Q: What does r²SCAN give for triclinic ordered In₀.₅Ga₁.₅STe₂ (space group No. 1)?
A: The directionally averaged hole effective mass (harmonic mean) is 0.465 m0, the highest Γ-point phonon frequency of the simulation cell is 372.9 1/cm and the enthalpy of mixing ΔH_mix from the Cc end members Ga₂STe₂ and In₂STe₂ is 3.565 meV per atom.